First-principles data

According to PBEsol on HSE06 geometries, Cd on Si's site in 4H-SiC in P63mc (4H polytype, charge -1, spin 1/2, on the hexagonal site of Si, about C1 symmetry) has a N↑ − N↓ summed over all C atoms of 0.84 electrons, a N↑ − N↓ summed over all Cd atoms of 0.08 electrons and a N↑ − N↓ summed over all Si atoms of 0.08 electrons.